Calculated properties

Sc5BiTe4 (010) surface [No. 71], 5.8 Å film by EV93 => workfunction 3.21 eV
Ir3PtAl4 [No. 123] by PET-MAD-S 1.6 (machine-learned potential) => heat of formation -1.02 eV per atom